First-principles data

Q: What does transition-state theory with Eckart tunneling on r2SCAN-D4//ωB97X-D3(BJ) give for the gas-phase reaction of RhH(CO)$_3$ with N$_2$H$_4$ giving the oxidative-addition product RhH(NH$_2$)$_2$(CO)$_3$ (remark: the same calculation in ωB97M-V missed its lab check on rates; spin-contaminated; may be far slower at low pressure)?
A: The log10(k$_∞$/cm³ molecule⁻¹ s⁻¹) at 100 °C is -38.6, the log10(k$_∞$/cm³ molecule⁻¹ s⁻¹) at 200 °C is -33.1, the log10(k$_∞$/cm³ molecule⁻¹ s⁻¹) at 300 °C is -29.5 and the log10(k$_∞$/cm³ molecule⁻¹ s⁻¹) at 400 °C is -27.0.